{"formula": "AgCu5Sn2", "sg": "Pmm2", "case": "+1.6% biaxial (001) strain at constant perpendicular cell length", "xc": "PET-OMAD-S (machine-learned potential)", "strain energy per atom [meV per atom]": 5.397, "mean in-plane stress (negative in compression) [GPa]": 3.541}
{"formula": "ZrMoP", "sg": "P-62m", "case": "+0.8% equibiaxial strain in (0001)", "xc": "PBE", "remark": "doubtful: it includes the strain energy of another functional's geometry", "strain energy per atom [meV per atom]": -3.892}
{"formula": "Mg5Zn2O7", "sg": "R-3m", "case": "under uniaxial strain of -0.75% in the [11-20] direction", "xc": "CHGNet 0.3.0 (machine-learned potential)", "strain energy per atom [meV per atom]": 0.308, "uniaxial stress σ (positive in tension) [GPa]": -1.365}
{"formula": "MnBi", "sg": "P63/mmc", "case": "+2.4% biaxial strain in the (0001) plane, other dimensions held", "xc": "AM05", "remark": "doubtful", "strain energy per atom [meV per atom]": 11.12}
{"formula": "ordered CdS0.5Se0.5", "sg": "P-4m2", "case": "+3% biaxial (001) strain at constant perpendicular cell length", "xc": "PET-OMat-S (machine-learned potential)", "strain energy per atom [meV per atom]": 15.19, "mean in-plane stress (negative in compression) [GPa]": 2.703}
{"formula": "tetragonal magnesium fluoride", "case": "-3.6% equibiaxial strain in (001)", "xc": "LDA", "strain energy per atom [meV per atom]": 18.80, "mean in-plane stress (negative in compression) [GPa]": -8.190}
{"formula": "In5Al2PAs6", "sg": "Imm2", "case": "-1.5% biaxial (001) strain at constant perpendicular cell length", "xc": "PET-OMat-S+D3(BJ) (machine-learned potential)", "strain energy per atom [meV per atom]": 5.084, "mean in-plane stress (negative in compression) [GPa]": -2.139}
{"formula": "Sr2TiSnO6", "sg": "Fm-3m", "case": "+2% biaxial strain in the (001) plane", "xc": "PBEsol", "strain energy per atom [meV per atom]": 10.19, "mean in-plane stress (negative in compression) [GPa]": 6.499}
{"formula": "CrF2 (chromium difluoride)", "sg": "P21/c", "case": "+2.4% biaxial (100) strain at constant perpendicular cell length", "xc": "CHGNet 0.3.0+D3(BJ) (machine-learned potential)", "strain energy per atom [meV per atom]": 3.606, "mean in-plane stress (negative in compression) [GPa]": 1.981}
{"formula": "K2SiF6 (potassium silicofluoride)", "sg": "Fm-3m", "case": "+0.5% equibiaxial strain in (111)", "xc": "LDA", "strain energy per atom [meV per atom]": -0.051, "mean in-plane stress (negative in compression) [GPa]": 0.270}
{"formula": "nevskite (bismuth monoselenide)", "case": "+1.6% equibiaxial strain in (0001)", "xc": "PBE+D3(BJ)", "strain energy per atom [meV per atom]": 3.321, "mean in-plane stress (negative in compression) [GPa]": 1.191}
{"formula": "MgZn2O3", "sg": "Cmc21", "case": "-3% equibiaxial strain in (001)", "xc": "PBEsol", "strain energy per atom [meV per atom]": 14.71, "mean in-plane stress (negative in compression) [GPa]": -6.626}
{"formula": "tetragonal SrTiO3", "sg": "I4/mcm", "case": "-1% biaxial strain in the (001) plane", "xc": "LDA", "strain energy per atom [meV per atom]": 2.667, "mean in-plane stress (negative in compression) [GPa]": -3.779}
{"formula": "Mn6AuGaC2", "sg": "P4/mmm", "case": "+0.5% equibiaxial strain in (100)", "xc": "PW91", "remark": "doubtful: it includes the strain energy of another functional's geometry", "strain energy per atom [meV per atom]": 0.039}
{"formula": "NaLiTaNbO6", "sg": "R3", "case": "-1% biaxial strain in the (10-10) plane", "xc": "PBE", "strain energy per atom [meV per atom]": 1.886, "mean in-plane stress (negative in compression) [GPa]": -2.352}
{"formula": "ordered Ba0.5Sr0.5TiO3", "sg": "Cm", "case": "-2% equibiaxial strain in (001)", "xc": "MACE-MPA-0+D3(BJ) (machine-learned potential)", "strain energy per atom [meV per atom]": 6.049, "mean in-plane stress (negative in compression) [GPa]": -4.585}
{"formula": "ordered MgSe0.75Te0.25", "sg": "P3m1", "case": "under uniaxial strain of -0.8% in the [1-100] direction", "xc": "PBEsol", "strain energy per atom [meV per atom]": 0.223, "uniaxial stress σ (positive in tension) [GPa]": -0.303}
{"formula": "Cd5Zn2SSe6", "sg": "R3m", "case": "+4.5% biaxial strain in the (10-10) plane, other dimensions held", "xc": "PBEsol", "remark": "doubtful", "strain energy per atom [meV per atom]": 37.98}
{"formula": "NiAg", "sg": "R-3m", "case": "+2% equibiaxial strain in (11-20)", "xc": "r2SCAN", "remark": "doubtful: it includes the strain energy of another functional's geometry", "strain energy per atom [meV per atom]": 17.20}
{"formula": "Ca2OsH6", "sg": "Fm-3m", "case": "-1% equibiaxial strain in (110)", "xc": "r2SCAN", "strain energy per atom [meV per atom]": 0.898, "mean in-plane stress (negative in compression) [GPa]": -1.385}
{"formula": "WMoS4", "case": "sheet, +3% uniaxial strain in its plane, at right angles to a shortest lattice vector", "xc": "vdW-DF", "strain energy per atom [meV per atom]": 9.643, "2D uniaxial stress σ (positive in tension) [N/m]": 3.310}
{"formula": "YSc2In2N5", "sg": "Immm", "case": "+2% biaxial (100) strain at constant perpendicular cell length", "xc": "MACE-MPA-0 (machine-learned potential)", "strain energy per atom [meV per atom]": 12.47, "mean in-plane stress (negative in compression) [GPa]": 7.503}
{"formula": "BaHfNi4Al6", "sg": "P6/mmm", "case": "+2.4% equibiaxial strain in (0001)", "xc": "SevenNet-0 (machine-learned potential)", "strain energy per atom [meV per atom]": 10.26, "mean in-plane stress (negative in compression) [GPa]": 3.906}
{"formula": "10H-ZnS", "sg": "P63mc", "case": "+0.8% biaxial strain in the (0001) plane", "xc": "Stillinger-Weber (force field)", "strain energy per atom [meV per atom]": 0.747, "mean in-plane stress (negative in compression) [GPa]": 0.752}
{"formula": "ordered AlP0.25As0.5Sb0.25", "sg": "R3m", "case": "under uniaxial strain of -0.5% in the [0001] direction", "xc": "GFN1-xTB (tight binding)", "strain energy per atom [meV per atom]": 0.182, "uniaxial stress σ (positive in tension) [GPa]": -0.523}
{"formula": "ordered Sc0.75In0.25N", "sg": "P-43m", "case": "+0.5% equibiaxial strain in (111)", "xc": "PET-OMat-S+D3(BJ) (machine-learned potential)", "strain energy per atom [meV per atom]": 0.541, "mean in-plane stress (negative in compression) [GPa]": 1.169}
{"formula": "SiTi", "sg": "Fm-3m", "case": "-0.5% equibiaxial strain in (001)", "xc": "PBEsol", "remark": "doubtful: it includes the strain energy of another functional's geometry", "strain energy per atom [meV per atom]": -2.641}
{"formula": "In3Al2P5", "sg": "I-4m2", "case": "+2% biaxial strain in the (001) plane, other dimensions held", "xc": "PET-OMat-S (machine-learned potential)", "strain energy per atom [meV per atom]": 8.649, "mean in-plane stress (negative in compression) [GPa]": 2.761}
{"formula": "ordered NbAs0.5P1.5", "sg": "Cm", "case": "under uniaxial strain of -1.5% in the [001] direction", "xc": "PBE", "strain energy per atom [meV per atom]": 2.859, "uniaxial stress σ (positive in tension) [GPa]": -3.612}
{"formula": "SnO (stannous oxide)", "case": "freestanding sheet, uniaxial ε = -0.5% along the shortest lattice translation", "xc": "SevenNet-l3i5 (machine-learned potential)", "strain energy per atom [meV per atom]": 0.016, "2D uniaxial stress σ (positive in tension) [N/m]": -0.029}
{"formula": "Ru5Cu2Al7", "sg": "P4/mmm", "case": "+0.8% biaxial strain in the (001) plane", "xc": "r2SCAN", "strain energy per atom [meV per atom]": 1.878, "mean in-plane stress (negative in compression) [GPa]": 2.801}
{"formula": "InCu7O4", "sg": "C2/m", "case": "+2.25% biaxial strain in the (001) plane, other dimensions held", "xc": "PBEsol", "remark": "doubtful", "strain energy per atom [meV per atom]": 7.796}